Computed values

| compound | space group | case | theory | remark | result |
|---|---|---|---|---|---|
| bare TiN(100) | - | reaction AlMe3 → AlMe2* + Me* (AlMe3 = trimethylaluminium), 1.16 nm² cell | optB88-vdW//r2SCAN+rVV10 | not checked against measurements | adsorbed-product state energy with respect to the isolated reactants -0.78 eV |
| Al-terminated θ-CuAl2(110) / 3 atomic planes of Ta-terminated rock-salt TaN(111) / Al-terminated θ-CuAl2(110) junction | - | bottom-to-top order, 3:7:3 commensurate interface supercell (surface cells per layer), max. strain 2.1%, layer-to-layer twist of close-packed rows 17°, then 17° | r²SCAN | an idealized interface; a layer is distorted or partly rebuilt | CuAl2/TaN interfacial spacing (CuAl2 underneath) 2.07 Å; closest Al-N approach between the lower CuAl2 and the TaN 3.37 Å; closest Al-Ta approach between the lower CuAl2 and the TaN 2.61 Å; closest Cu-N approach between the lower CuAl2 and the TaN 3.21 Å; closest Cu-Ta approach between the lower CuAl2 and the TaN 2.63 Å |
| gaseous tBuCl | - | name: tert-butyl chloride | r2SCAN-D4//ωB97X-D3(BJ) | the ion is at best metastable | adiabatic ionization energy (AIE) 10.02 eV |
| dissociation of adsorbed CH3CHCH2 into adsorbed CH2CHCH2 and H on Co(0001) | - | - | r2SCAN+rVV10//rev-vdW-DF2 | not checked against measurements | energy change of the surface reaction, each species adsorbed on its own -0.56 eV |
| O vacancy with 2 added H atoms near the amorphous Al2O3/amorphous InGaZn4O7 interface | - | within non-crystalline InGaZn4O7, 0.2 Å from interface no. 2 | r²SCAN | one site in one model; shallow levels aren't counted; the passivant doesn't stay bonded at the defect; includes a wider rearrangement of the stack | stable charge state at the VBM of amorphous InGaZn4O7 4 e; stable charge state with the Fermi level at the conduction band minimum of a-InGaZn4O7 2 e |
| the reaction cyclo[C(CHC)CCHCHCH]* + O* → cyclo[C(CHC)CCCHCH]* + OH* on Rh(211) | - | - | rev-vdW-DF2 | not checked against measurements | energy change of the surface reaction, each species adsorbed on its own -0.01 eV |
| the gas-phase ion-pair formation e⁻ + ZnEt(SH) → Zn(SH)⁻ + C2H5⁺ + e⁻ | - | - | PBE0-D3(BJ)//ωB97X-D3(BJ) | not checked against measurements | thermodynamic threshold energy at 0 K 9.23 eV |
| the gas-phase reaction ZnH(NHtBu) → ZnH(NH2) + Me2C=CH2 | - | - | CCSD(T)//PBE0-D3(BJ) | not checked against measurements | ΔH_298K for the reaction 68.8 kJ/mol |
| yttrium- and gallium-doped Pca2_1 ZrO2 with the two dopants on 3.12% and 3.12% of the cation sites respectively and 1.56% of the O sites vacant for charge compensation | - | stress-free boundary conditions, one quasirandom Zr30YGaO63 simulation cell, whole-cell polarization switching that swaps polar and spacer layers | PBEsol | the same calculation in r2SCAN+rVV10 missed its lab check; real films switch at far lower fields | intrinsic coercive field from the maximum slope of the switching path, forward 6.5 MV/cm; intrinsic coercive field for backward switching, from the steepest slope of the energy path 5.8 MV/cm |
| amorphous phase of In-Ga-Zn-O with 1:3:2 cation stoichiometry | - | O atom (bonded to 2 Ga and 1 Zn; 3.51 Å from the defect) at an O vacancy holding one H (charge -1; as H on metal; the missing O was bonded to 3 Ga; nearest metals Ga at 1.6 Å, Ga at 1.8 Å, Ga at 2.1 Å, Ga at 3.4 Å and Ga at 3.6 Å) | HSE06 on r2SCAN geometries | such values missed their lab check; a learned potential made the glass; metals trap two of the electrons, and in HSE06 such forms are almost never as stable as charge +1 | ¹⁷O quadrupolar coupling constant C_Q 4.22 MHz |
| Ir2CaGe2 | No. 139 | r²SCAN geometry | r²SCAN | - | ρ₀λ product along a (constant mean free path approximation) 23.0 ×10⁻¹⁶ Ω m²; ρλ along the c axis at constant λ 14.3 ×10⁻¹⁶ Ω m²; constant-mean-free-path ρλ (harmonic mean over the three principal axes) 19.1 ×10⁻¹⁶ Ω m² |
| the reaction Al(CH3)2Cl* → Al(CH3)Cl* + CH3* on Al/Sc-terminated Al3Sc(111) | - | - | harmonic transition-state theory on RPBE//rev-vdW-DF2 | - | 200 °C forward rate constant, log10(k/s⁻¹) 6.2; 300 °C forward rate constant, log10(k/s⁻¹) 7.2; 400 °C forward rate constant, log10(k/s⁻¹) 8.0; log10 of the backward rate constant in site⁻¹ s⁻¹ at 300 °C and unit coverages 7.0; base-10 logarithm of the reactive sticking coefficient at 300 °C -5.5 |
| α-quartz SiO2 | - | carbon interstitial defect (C_i), total spin moment of 1 μB in the +1 charge state and 0 μB in the 0 charge state | HSE06 | one charge is never the lowest (negative U); the same atoms are lower as another defect | charge-state transition level (+/0) referenced to the VBM 2.55 eV; charge-state transition level (+/0) under the CBM 5.27 eV |
| amorphous InGaZnO4 (cooled at 3 K/ps) | - | O atom (bonded to 1 In, 1 Ga and 2 Zn; 2.88 Å from the defect) at an O vacancy holding two H (charge +2; as one H on metal and a hydroxyl; the missing O was bonded to 2 In, 1 Ga and 1 Zn; nearest metals Ga at 1.9 Å, Zn at 2.1 Å, In at 2.3 Å, In at 2.5 Å and Zn at 3.3 Å) | r²SCAN | such values missed their lab check; a learned potential made the glass | ¹⁷O quadrupolar coupling constant C_Q 1.84 MHz; quadrupolar asymmetry 0.29 |
| free-standing porous graphene (one hexagon of six atoms removed, all 6 edge atoms singly H-terminated) with one H2O molecule on it | - | - | r2SCAN+rVV10 | r2SCAN+rVV10 missed its lab check on the few such cases measured | permeation transition-state energy relative to the gas phase 0.94 eV; ΔE_ads in the physisorption well (negative when bound) -0.360 eV; translocation barrier measured from the physisorption minimum 1.30 eV |
| ZnO(0001) (wurtzite, hydroxylated, 5.6 bridging OH/nm²) | - | surface Zn atom (bonded to 3 O, and to O of the adsorbate; 1.3 Å below the adsorbate-free surface's top heavy atom) beside reacted acetic acid (split into C2H3O2 (on Zn) and H (on O)), coverage 0.92 × 10¹⁴ cm⁻² | PBEsol ΔSCF on r2SCAN+rVV10 geometries | the slab has an unscreened polarization field; the slab's own field lowers the top's lines by roughly 0.2 eV against the substrate's; its calibration, in a metal, may not carry over; other products may be lower | binding energy Eb of the zinc 2p3/2 level with respect to the vacuum level of the surface without adsorbates (calibrated to one measured line) 1024.18 eV |
| bare Cu(111) | - | reaction [C5H9O2]* + HfCp(NMe2)3 → NMe2* + [C5H9O2]Hf(C5H5)(NMe2)2* (HfCp(NMe2)3 = (cyclopentadienyl)tris(dimethylamido)hafnium) at a full inhibitor layer of pivalic acid (bound by tBuCOOH → C5H9O2* + ½ H2; 3.4 per nm²), 1.48 nm² cell | r2SCAN+rVV10 | not checked against measurements; a higher saddle may lie on the way; a surface atom is drawn up, over an unknown barrier; an unconfirmed saddle | transition-state energy referenced to the reactants at infinite separation 1.74 eV; activation energy Ea referenced to the adsorbed state 2.36 eV |
| initially bare RuAl(110), after adsorbing 1.0 Cl per nm² | - | reaction 1/2 Cl2(g) → Cl(surface), 1.00 nm² cell | r2SCAN+rVV10 | this method missed its lab check; r2SCAN+rVV10's magnetism here may be an artefact | average reaction energy from zero to this coverage -2.48 eV |
| D022 TaNi3 | I4/mmm | - | RPBE | not checked against measurements | electron-phonon interaction constant lambda 0.156; transport electron-phonon coupling constant λtr along a 0.162; transport electron-phonon coupling strength λtr for current along c 0.169; logarithmic average phonon frequency ω_log 18.4 meV |
| an isolated pair of neutral B and Mg atoms | - | lowest electronic state found, spin-unrestricted | scalar-relativistic r2SCAN | - | ⟨S²⟩ at 0.3 Å 3.75; ⟨S²⟩ at 0.35 Å 3.75; ⟨S²⟩ at 0.4 Å 3.75; ⟨S²⟩ at 0.45 Å 3.75; ⟨S²⟩ at 0.5 Å 3.75; ⟨S²⟩ at 0.6 Å 3.75 |
| nitrogen substituting for oxygen in amorphous gallium zinc oxide with Ga:Zn = 1:5 | - | mean of the values at the individual sites | HSE06 (relaxed in HSE06) | a learned potential made the glass; not checked against measurements, and a related check on crystals missed; the RPA puts such levels lower in energy | charge-state transition level (+/-) under the CBM 1.10 eV |
| Ca-Si co-doped wurtzite AlN with 25% Ca and 25% Si on the cation sites | - | fully relaxed, single Al24Ca12Si12N48 SQS | PBEsol | the same calculation in r2SCAN+rVV10 missed its lab check; functionals disagree widely | k_t² 6.1 % |
| AbA-CbC-stacked antiparallel bilayer with MoSe2 on top of WSe2 | - | sites lettered from the bottom, anions in capitals, strained to a common lattice, in an applied vertical field D/ε0, positive upward, atoms held fixed, steps are vacuum above minus below, without the applied field's own drop | r2SCAN+rVV10 | not checked against measurements | ΔV at D/ε0 = 2 V/nm 2187.1 mV |
| oxygen vacancy in amorphous In2O3 | - | independent structural model 7 with 180 atoms | HSE06 + transition-state theory with r2SCAN prefactors | a learned potential made the glass; not checked against measurements; corrected for the glass's own relaxation | activation energy for defect diffusion (charge +2, 100–400 °C) 1.65 eV; common logarithm of the pre-exponential diffusion constant D₀ in cm² s⁻¹, charge state +2, 100 to 400 °C 0.3 |
| zinc-blende GaP | - | indium substituting for gallium (In_Ga), neutral, defect concentration 1 × 10²⁰ cm⁻³ | r2SCAN + T-matrix and Boltzmann transport | this method missed its lab check | mean phonon relaxation rate due to defect scattering at 0.5 THz 0.0052 ns⁻¹; mean phonon relaxation rate due to defect scattering at 1 THz 0.12 ns⁻¹; mean phonon relaxation rate due to defect scattering at 1.5 THz 1.2 ns⁻¹; mean phonon relaxation rate due to defect scattering at 2 THz 16 ns⁻¹; mean phonon relaxation rate due to defect scattering at 3 THz 45 ns⁻¹ |
| Ruddlesden-Popper form of Sr4Ti3O10 | - | (001) film clamped to the lattice of SrRuO3, space group I4/mmm, the ideal Ruddlesden-Popper cell's axes a ≤ b, single domain at 0 K and fixed strain | r2SCAN+rVV10 with PBEsol's Born charges and ε∞ | this method missed its lab check; functionals disagree on whether it's polar | lowest principal value of the static dielectric constant κ 36.1; principal static dielectric constant ε2 (ε1 ≤ ε2 ≤ ε3) 740; static dielectric constant εs (largest principal component) 890 |
| gas-phase negative-ion formation process GeH + e⁻ → H⁻ + Ge | - | - | PBE0-D3(BJ)//ωB97X-D3(BJ) | not checked against measurements; an atom's spin-orbit lowering may be too small | thermodynamic threshold energy at 0 K 2.15 eV |
| diamond cubic Si | - | hydrogen–gold defect pair (H_i–Au_Si), charge +1, spin 1/2, about C1 symmetry, nucleus: Si with 4 Si at 2.34 to 2.36 Å, 6.05 Å from the atom with the most spin | DD-PBE0 on HSE06 geometries | - | Voronoi atomic spin population ρ 0.036 electrons |
| D03 Mg3La | - | r²SCAN geometry | HSE06 + Boltzmann transport with a constant relaxation time | the same calculation in r2SCAN missed its lab check on Hall coefficients for a constant mean free path | low-field Hall coefficient R0 at T = 295 K -2.87 ×10⁻¹⁰ m³/C |
| aluminum- and germanium-doped Pca2_1 Hf0.5Zr0.5O2 with the two dopants on 6.25% and 3.12% of the cation sites respectively and 1.56% of the O sites vacant for charge compensation | - | σ = 0, Zr15Hf14Al2GeO63 SQS (one configuration), homogeneous P reversal through Pbcm, O anions traversing the metal planes | r2SCAN+rVV10 | not checked against measurements | polarization reversal barrier 163.1 meV per formula unit; energy difference between the reversed and initial states at fixed dopant positions 14.0 meV per formula unit; spontaneous polarization Ps (half the switched charge along c) 79.3 μC/cm2 |
| β-Si3N4(0001) with 6.0 NH2 and 6.0 NH per nm² | - | recoil ejection of NH from the surface, kick along the outward normal to the group NH as a whole, which has 2 N-Si bonds to the surface and whose N lies 2.35 Å below the highest atom, 1.50 nm² cell at 0 K, one trajectory after a recoil of 11.26 eV | r2SCAN molecular dynamics | - | local moment μ(NH) (within atomic spheres, t = 71.56 fs) 1.11 μ_B; local moment μ(NH) (within atomic spheres, t = 98.56 fs) 1.25 μ_B; local moment μ(NH) (within atomic spheres, t = 124.04 fs) 1.26 μ_B |
| exchange reaction SiHCl3(g) + SiH2I2(g) → SiCl3I(g) + SiH3I(g) | - | - | ωB97M-V//ωB97X-D3(BJ) | - | quantum tunnelling correction factor at 100 °C from the Eckart model for the highest transition state 1; quantum tunnelling correction factor at 200 °C from the Eckart model for the highest transition state 1; quantum tunnelling correction factor at 300 °C from the Eckart model for the highest transition state 1; quantum tunnelling correction factor at 400 °C from the Eckart model for the highest transition state 1 |